Compound, Space group, System, Functional, Remark, Substitution energy [eV]
MnRh2Ga, P4/mmm, "Li substituting for Ga, 1 in 8", r2SCAN+rVV10, doubtful: it includes the strain energy of another functional's geometry, 1.5
TiPd4Au3, "C2/m, No. 12", "nickel atom occupying a gold lattice site (next to 4 Au and 8 Pd), 1/12 substitution", MACE-MPA-0 (machine-learned potential), -, 0.6
CaMg5Ga2, "Immm, No. 71", "germanium atom occupying a gallium lattice site, 1/6 substitution", MS-B86bl, doubtful: it includes the strain energy of another functional's geometry, -0.3
TaWN, P4/nmm, "Zr substituting for Ta, 1 in 8", HSE06, -, -1.2